LaCuIn (P31m); BEEF-vdW; density of states within about 0.4 eV of the Fermi energy 0.697 states/eV per atom
Sc₂InS (11-20) surface (R3m), 3.5 Å thick film; HSE06; workfunction 3.3 eV
Bi₂O₂Te (bismuth oxytelluride) (I4/mmm), magnesium replacing bismuth (Mg(Bi)), 10% Mg doping; HSE06 (remark: doubtful: the cell isn't fully relaxed); calculated widest band gap in the vicinity of the Fermi level 0.330 eV; calculated energy gap between occupied and unoccupied states 0.000 eV
Na2BiInSe4 (P2/m), neutral Bi-on-Na antisite (site 1 of 2), 32-atom cell, from the pure elements; LDA (remark: doubtful: it includes the strain energy of another functional's geometry); formation energy E_f 2.0 eV